First-principles data

Q: What does DFT (PBEsol) give for perovskite SrTiO3:In,Nb (1 In_Ti + 1 Nb_Ti per 4 f.u.) (most favorable arrangement found, cell and ions relaxed, space group P1, referred to pseudo-cubic axes a ≤ b ≤ c) (remark: the same calculation in r2SCAN+rVV10 missed its lab check; functionals disagree on how polar it is; the cell is polar, so this may be a frozen ferroelectric's response; omits the quantum motion that keeps real SrTiO3 non-polar)?
A: The soft-mode frequency along a is 120 cm-1, the soft-mode frequency along b is 34 cm-1, the soft-mode frequency along c is 62 cm-1, the soft-mode share of the ionic permittivity along a is 0.14, the soft-mode share of the ionic permittivity along b is 0.18 and the soft-mode share of the ionic permittivity along c is 0.21.